First-principles data

Ru2Co2CuAl3 (P2/m, No. 10) ((001)-plane biaxial strain: +3%, cell clamped out of plane) was studied in PBE, where its electronic density of states near the Fermi level (within about 0.2 eV) equals 1.067 states/eV per atom and its avg. in-plane stress (+ = tension) equals 10.84 GPa.
Within PBEsol, orthorhombic PtSi (Pnma) (+2% biaxial strain in the (001) plane) is found to have an electronic density of states near the Fermi level (within about 0.2 eV) of 0.241 states/eV per atom.
Within PBEsol, Hf4AgCu (C2/m) (-3% uniaxial strain along [001], other dimensions held) is found to have an electronic density of states near the Fermi level (within about 0.2 eV) of 0.474 states/eV per atom and a uniaxial stress (tension positive) of -6.545 GPa.
Within PBE+D3(BJ), NiVS4 (P-6m2) is found to have an electronic density of states near the Fermi level (within about 0.2 eV) of 0.596 states/eV per atom, a degree of spin polarisation around EF of -34.96 % and a largest local magnetic moment (spin contribution) of 0.414 Bohr magnetons.